Simulation summary

At the GGA-PBEsol level, LaTaO4 [P2/c] shows a bulk modulus K of 148 GPa.
At the PET-MAD-S 1.6 (machine-learned potential) level, orthorhombic Ba4SeTe3 [Pmmm] shows a bulk modulus K of 32 GPa.
At the PET-OMat-S (machine-learned potential) level, tetragonal MoNb2Ru3 [P4/mmm] shows a bulk modulus K of 234 GPa.
At the PET-MAD-S 1.6 (machine-learned potential) level, monoclinic MgGaScSe2Te2 [C2] shows a bulk modulus K of 28 GPa.